rev-vdW-DF2 run on IrO(chd)* → Ir(chd)* + O* over the Ir(100) slab, chd: 1,3-cyclohexadiene finished: length of the breaking Ir-O bond in the transition state = 2.30 angstrom, imaginary frequency of the transition state (magnitude, rigid slab) = 247 cm-1, net QTAIM charge on the adsorbate in the transition state = -0.60 e, ZPE correction to Ea,fwd = -0.02 eV